First-principles data

Within PBEsol, HgZn₄SSe₄ in I-4m2 is found to have an electron band mass of 0.07 m_0.
Within PBEsol, BiCuO₂ in P6₃/mmc (remark: doubtful: the gap is so narrow that the bands may be inverted) is found to have an electron band mass of 0.39 m_0.